Calculated properties

compound; case; functional; remark; result
gas-phase reaction AuCl → Au + Cl; -; a collision-limit estimate on PBE0-D3(BJ); not checked against measurements; "upper limit of log10 k∞ (k∞ in s⁻¹) at 200 °C -16.8; upper limit of log10 k∞ (k∞ in s⁻¹) at 300 °C -11.3; upper limit of log10 k∞ (k∞ in s⁻¹) at 400 °C -7.4"
the gas-phase reaction WCl5(NCMe) → WCl5 + MeCN; NCMe: acetonitrile; a collision-limit estimate on ωB97M-V//PBE0-D3(BJ); "not checked against measurements; spin-orbit coupling is treated only roughly"; "upper limit of log10 k∞ (k∞ in s⁻¹) at 200 °C 8.8; upper limit of log10 k∞ (k∞ in s⁻¹) at 300 °C 10.2; upper limit of log10 k∞ (k∞ in s⁻¹) at 400 °C 11.1"
gas-phase reaction ReI(CO)5 → ReI(CO)4 + CO; -; a collision-limit estimate on CCSD(T)//PBE0-D3(BJ); not checked against measurements; "upper limit of log10 k∞ (k∞ in s⁻¹) at 200 °C 4.0; upper limit of log10 k∞ (k∞ in s⁻¹) at 300 °C 6.5; upper limit of log10 k∞ (k∞ in s⁻¹) at 400 °C 8.2"
gas-phase reaction AlH2(tBu) → AlH2 + tBu; -; a collision-limit estimate on PBE0-D3(BJ); not checked against measurements; "upper limit of log10 k∞ (k∞ in s⁻¹) at 200 °C -10.6; upper limit of log10 k∞ (k∞ in s⁻¹) at 300 °C -5.5; upper limit of log10 k∞ (k∞ in s⁻¹) at 400 °C -2.0"
the gas-phase reaction NbMeCl4 → NbCl4 + Me; -; a collision-limit estimate on ωB97M(2)//PBE0-D3(BJ); not checked against measurements; "upper limit of log10 k∞ (k∞ in s⁻¹) at 200 °C -0.3; upper limit of log10 k∞ (k∞ in s⁻¹) at 300 °C 2.9; upper limit of log10 k∞ (k∞ in s⁻¹) at 400 °C 5.1"
gas-phase reaction TiCl(NH2)3 → TiCl(NH2)2 + NH2; -; a collision-limit estimate on ωB97M(2)//PBE0-D3(BJ); not checked against measurements; "upper limit of log10 k∞ (k∞ in s⁻¹) at 200 °C -20.3; upper limit of log10 k∞ (k∞ in s⁻¹) at 300 °C -13.5; upper limit of log10 k∞ (k∞ in s⁻¹) at 400 °C -8.8"
gas-phase reaction V(NtBu)(NEt2)3 → V(NtBu)(NEt2)2 + NEt2; -; a collision-limit estimate on PBE0-D3(BJ); not checked against measurements; "upper limit of log10 k∞ (k∞ in s⁻¹) at 200 °C -7.5; upper limit of log10 k∞ (k∞ in s⁻¹) at 300 °C -2.5; upper limit of log10 k∞ (k∞ in s⁻¹) at 400 °C 1.1"
gas-phase reaction GeMe3(iPr) → GeMe3 + iPr; -; a collision-limit estimate on CCSD(T)//PBE0-D3(BJ); not checked against measurements; "upper limit of log10 k∞ (k∞ in s⁻¹) at 200 °C -15.0; upper limit of log10 k∞ (k∞ in s⁻¹) at 300 °C -9.0; upper limit of log10 k∞ (k∞ in s⁻¹) at 400 °C -4.7"
the gas-phase reaction WOCl4 → WOCl3 + Cl; -; a collision-limit estimate on PBE0-D3(BJ); not checked against measurements; "upper limit of log10 k∞ (k∞ in s⁻¹) at 200 °C -13.4; upper limit of log10 k∞ (k∞ in s⁻¹) at 300 °C -7.9; upper limit of log10 k∞ (k∞ in s⁻¹) at 400 °C -4.1"
gas-phase reaction [RuCp(CO)2]2 → 2 RuCp(CO)2; -; a collision-limit estimate on CCSD(T)//PBE0-D3(BJ); not checked against measurements; "upper limit of log10 k∞ (k∞ in s⁻¹) at 200 °C -5.0; upper limit of log10 k∞ (k∞ in s⁻¹) at 300 °C -0.5; upper limit of log10 k∞ (k∞ in s⁻¹) at 400 °C 2.6"
the gas-phase reaction VCl3(SH) → VCl3 + SH; -; a collision-limit estimate on r²SCAN-D4//PBE0-D3(BJ); not checked against measurements; "upper limit of log10 k∞ (k∞ in s⁻¹) at 200 °C -10.8; upper limit of log10 k∞ (k∞ in s⁻¹) at 300 °C -5.9; upper limit of log10 k∞ (k∞ in s⁻¹) at 400 °C -2.5"
the gas-phase reaction [BH2(NEt2)]2 → 2 BH2(NEt2); -; a collision-limit estimate on ωB97M(2)//PBE0-D3(BJ); "not checked against measurements; at the collision or kT/h limit"; upper limit of log10 k∞ (k∞ in s⁻¹) at 300 °C 13.1